According to DFT (PBEsol), Ti3Ni2Si (space group Fd-3m) has an elastic shear modulus of 68 GPa and a Young's modulus of elasticity of 180 GPa. According to r²SCAN+rVV10, Sc3AlN2 (space group P6_3/mmc) has an elastic shear modulus of 102 GPa and a Young's modulus of elasticity of 245 GPa. According to r2SCAN meta-GGA, Ca2Ni9B (space group P6/mmm) has an elastic shear modulus of 70 GPa and a Young's modulus of elasticity of 181 GPa. According to r2SCAN meta-GGA, NaNi34Zn23GaGe5 (space group Cmmm) has an elastic shear modulus of 65 GPa and a Young's modulus of elasticity of 173 GPa. According to r²SCAN+rVV10, CsMgSb (space group P4/nmm) has an elastic shear modulus of 13 GPa and a Young's modulus of elasticity of 33 GPa. According to r2SCAN meta-GGA, Nb3Cd (space group P4/nmm) has an elastic shear modulus of 30 GPa and a Young's modulus of elasticity of 83 GPa. At the r2SCAN meta-GGA level, TaNbSi (space group Fmmm) shows an elastic shear modulus of 116 GPa and a Young's modulus of elasticity of 296 GPa. At the r²SCAN+rVV10 level, HgZnSeS (space group R3m) shows an elastic shear modulus of 20 GPa and a Young's modulus of elasticity of 54 GPa.